First-principles data

gaseous RuF, name: ruthenium monofluoride by ωB97M-V//ωB97X-D3(BJ) (remark: not checked against measurements; unsure, as CCSD(T) disagrees; includes a large, rough spin-orbit shift; not a one-electron transition, so may not be a spectrum's first strong band) → vertical first electron affinity 1.07 eV, E(neutral) − E(anion) at the anion's equilibrium geometry 1.18 eV
gaseous InHI2, name: hydridodiiodoindium by B2GP-PLYP-D3(BJ)//ωB97X-D3(BJ) (remark: not checked against measurements; probably a little low, as the bonds to iodine come out too short) → vertical first electron affinity 0.58 eV, E(neutral) − E(anion) at the anion's equilibrium geometry 2.60 eV
gaseous GeI, name: iodogermylidyne radical by CCSD(T)//ωB97X-D3(BJ) (remark: not checked against measurements; probably a little low, as the bonds to iodine come out too short) → vertical first electron affinity 1.33 eV, E(neutral) − E(anion) at the anion's equilibrium geometry 1.60 eV
gaseous AlI3, name: aluminium triiodide by CCSD(T)//ωB97X-D3(BJ) (remark: not checked against measurements) → vertical first electron affinity 0.30 eV, electron affinity (adiabatic) 1.74 eV, E(neutral) − E(anion) at the anion's equilibrium geometry 2.62 eV
gaseous W(PF3), name: (trifluorophosphine)tungsten by PBE0-D3(BJ)//ωB97X-D3(BJ) (remark: not checked against measurements; a ground state's spin is unsure) → vertical first electron affinity 1.03 eV, electron affinity (adiabatic) 1.28 eV
gaseous MoCl(NCMe), name: (acetonitrile)chloromolybdenum by CCSD(T)//ωB97X-D3(BJ) (remark: not checked against measurements; a ground state's spin is unsure; spin-contaminated) → vertical first electron affinity 0.37 eV
gaseous GeOI2, name: diiodooxogermanium by CCSD(T)//ωB97X-D3(BJ) (remark: not checked against measurements; probably a little low, as the bonds to iodine come out too short) → vertical first electron affinity 1.41 eV, E(neutral) − E(anion) at the anion's equilibrium geometry 3.32 eV
gaseous RuBr, name: ruthenium monobromide by B2GP-PLYP-D3(BJ)//ωB97X-D3(BJ) (remark: not checked against measurements; includes a large, rough spin-orbit shift; not a one-electron transition, so may not be a spectrum's first strong band) → vertical first electron affinity 1.34 eV, E(neutral) − E(anion) at the anion's equilibrium geometry 1.47 eV
gaseous AlFBr2, name: dibromofluoroaluminium by ωB97M-V//ωB97X-D3(BJ) (remark: not checked against measurements) → vertical first electron affinity 0.20 eV, electron affinity (adiabatic) 1.27 eV, E(neutral) − E(anion) at the anion's equilibrium geometry 2.47 eV
gaseous RuI2(CO)2, name: dicarbonyldiiodoruthenium by CCSD(T)//ωB97X-D3(BJ) (remark: not checked against measurements; probably a little low, as the bonds to iodine come out too short) → vertical first electron affinity 2.30 eV, E(neutral) − E(anion) at the anion's equilibrium geometry 4.19 eV
gaseous InF2I, name: difluoroiodoindium by ωB97M-V//ωB97X-D3(BJ) (remark: not checked against measurements; probably a little low, as the bonds to iodine come out too short) → vertical first electron affinity 1.22 eV, E(neutral) − E(anion) at the anion's equilibrium geometry 3.34 eV
gaseous MoBr, name: molybdenum monobromide by ωB97M-V//ωB97X-D3(BJ) (remark: not checked against measurements) → vertical first electron affinity 1.05 eV, electron affinity (adiabatic) 1.24 eV, E(neutral) − E(anion) at the anion's equilibrium geometry 1.38 eV
gaseous GeCl2I2, name: dichlorodiiodogermane by r2SCAN-D4//ωB97X-D3(BJ) (remark: not checked against measurements; probably a little low, as the bonds to iodine come out too short) → vertical first electron affinity 1.52 eV, E(neutral) − E(anion) at the anion's equilibrium geometry 3.34 eV
gaseous AgI, name: silver monoiodide by ωB97M-V//ωB97X-D3(BJ) (remark: not checked against measurements; probably a little low, as the bonds to iodine come out too short) → vertical first electron affinity 1.33 eV, E(neutral) − E(anion) at the anion's equilibrium geometry 1.51 eV
gaseous TeI, name: tellurium monoiodide by PBE0-D3(BJ)//ωB97X-D3(BJ) (remark: not checked against measurements; probably a little low, as the bonds to iodine come out too short) → vertical first electron affinity 2.17 eV, E(neutral) − E(anion) at the anion's equilibrium geometry 2.29 eV
gaseous Mo(MeCp)(CO), name: carbonyl(methylcyclopentadienyl)molybdenum by r2SCAN-D4//ωB97X-D3(BJ) (remark: not checked against measurements; a ground state's spin is unsure) → vertical first electron affinity 0.73 eV, electron affinity (adiabatic) 0.88 eV, E(neutral) − E(anion) at the anion's equilibrium geometry 0.92 eV
gaseous CBr3I, name: tribromoiodomethane by CCSD(T)//ωB97X-D3(BJ) (remark: not checked against measurements) → vertical first electron affinity 0.98 eV, electron affinity (adiabatic) 1.83 eV, E(neutral) − E(anion) at the anion's equilibrium geometry 2.59 eV
gaseous [GaI3]2, name: gallium triiodide dimer by PBE0-D3(BJ)//ωB97X-D3(BJ) (remark: not checked against measurements; probably a little low, as the bonds to iodine come out too short) → vertical first electron affinity 1.77 eV, vertical detachment energy (VDE) of the structurally rearranged anion 4.23 eV
gaseous CuMe2, name: dimethylcopper by PBE0-D3(BJ)//ωB97X-D3(BJ) (remark: not checked against measurements; the double hybrid and the other functionals disagree) → vertical first electron affinity 1.14 eV, electron affinity (adiabatic) 2.10 eV, E(neutral) − E(anion) at the anion's equilibrium geometry 2.37 eV
gaseous CoMe2, name: dimethylcobalt by B2GP-PLYP-D3(BJ)//ωB97X-D3(BJ) (remark: not checked against measurements; spin-contaminated; an electronic state is unsure) → vertical first electron affinity 0.46 eV
gaseous Mo(NCMe), name: (acetonitrile)molybdenum by ωB97M-V//ωB97X-D3(BJ) (remark: not checked against measurements; spin-contaminated) → vertical first electron affinity 0.62 eV
gaseous CuF(dmap), name: (1-dimethylamino-2-propoxo)fluorocopper by PBE0-D3(BJ)//ωB97X-D3(BJ) (remark: not checked against measurements; the double hybrid and the other functionals disagree) → vertical first electron affinity 0.99 eV, E(neutral) − E(anion) at the anion's equilibrium geometry 2.33 eV
gaseous TaCl2Br, name: bromodichlorotantalum by B2GP-PLYP-D3(BJ)//ωB97X-D3(BJ) (remark: not checked against measurements; a ground state's spin is unsure; spin-contaminated) → vertical first electron affinity 1.34 eV
gaseous PdBr, name: palladium monobromide by CCSD(T)//ωB97X-D3(BJ) (remark: not checked against measurements) → vertical first electron affinity 2.21 eV, electron affinity (adiabatic) 2.21 eV, E(neutral) − E(anion) at the anion's equilibrium geometry 2.24 eV
gaseous TiClI, name: chloroiodotitanium by PBE0-D3(BJ)//ωB97X-D3(BJ) (remark: not checked against measurements; probably a little low, as the bonds to iodine come out too short) → vertical first electron affinity 1.37 eV
gaseous MnCp, name: (cyclopentadienyl)manganese by PBE0-D3(BJ)//ωB97X-D3(BJ) (remark: not checked against measurements) → vertical first electron affinity 0.31 eV, electron affinity (adiabatic) 0.52 eV, E(neutral) − E(anion) at the anion's equilibrium geometry 1.01 eV
gaseous LaF3, name: lanthanum trifluoride by ωB97M-V//ωB97X-D3(BJ) (remark: not checked against measurements) → vertical first electron affinity 0.63 eV, electron affinity (adiabatic) 0.70 eV, E(neutral) − E(anion) at the anion's equilibrium geometry 0.91 eV
gaseous GeMeI2, name: diiodo(methyl)germanium by r2SCAN-D4//ωB97X-D3(BJ) (remark: not checked against measurements; probably a little low, as the bonds to iodine come out too short) → vertical first electron affinity 2.08 eV, E(neutral) − E(anion) at the anion's equilibrium geometry 3.30 eV
gaseous TaI, name: tantalum monoiodide by B2GP-PLYP-D3(BJ)//ωB97X-D3(BJ) (remark: not checked against measurements; includes a large, rough spin-orbit shift; a ground state's spin is unsure; not a one-electron transition, so may not be a spectrum's first strong band; probably a little low, as the bonds to iodine come out too short) → vertical first electron affinity 1.68 eV
gaseous Ru(OMe), name: methoxoruthenium by PBE0-D3(BJ)//ωB97X-D3(BJ) (remark: not checked against measurements; not a one-electron transition, so may not be a spectrum's first strong band) → vertical first electron affinity 0.70 eV
gaseous CuH(acac), name: (acetylacetonato)hydridocopper by r2SCAN-D4//ωB97X-D3(BJ) (remark: not checked against measurements; the double hybrid and the other functionals disagree) → vertical first electron affinity 1.45 eV, electron affinity (adiabatic) 1.74 eV, E(neutral) − E(anion) at the anion's equilibrium geometry 2.37 eV
gaseous Sb(SiMe3)2, name: bis(trimethylsilyl)antimony by B2GP-PLYP-D3(BJ)//ωB97X-D3(BJ) (remark: not checked against measurements) → vertical first electron affinity 1.52 eV, electron affinity (adiabatic) 1.72 eV, E(neutral) − E(anion) at the anion's equilibrium geometry 1.90 eV